Calculated properties

At the r²SCAN level, AlLiS4 (P2_1/c) shows a magnetic moment of 0.0 μB per atom.
At the r2SCAN+rVV10, for the best-conducting or the mean polarisation level, AgPbSr (P6_3/mmc) (wavelength: 633, thickness: 10) shows an energy of the lowest-lying plasmon mode for the most conducting or the mean polarization of 5.99 eV.
At the r2SCAN, for the best-conducting or the mean polarisation level, AlCu2Y (Fm-3m) (remark: above a zero of ε1 at 2.07 eV that is too damped to count) shows an energy of the lowest-lying plasmon mode for the most conducting or the mean polarization of 13.93 eV.
At the HSE06 level, BiI4LiO12 (Cc) shows a calculated direct gap E_g^dir of 4.34 eV.
At the r²SCAN level, Si2Tc2Zn (I4/mmm) shows a volumetric mass density of 7.94 g/cm3, an E_coh of 5.03 eV/atom and a DOS at the Fermi level of 0.609 per eV per atom.
According to r2SCAN, for the best-conducting or the mean polarisation, SrAlSn (P3m1) has a ħω at interband Im ε = 1 (best-conducting or mean polarization) of 0.58 eV.
At the r²SCAN level, CCsO3Tl (P3m1) shows a volumetric mass density of 5.17 g/cm3, an energy relative to the most stable decomposition products of 56 meV per atom and an E_coh of 4.65 eV/atom.
According to G0W0 with spin-orbit coupling, CdP2Sn chalcopyrite has a calculated energy band gap of 1.2 eV. As measured, it has a band gap of 1.16 eV (chalcopyrite).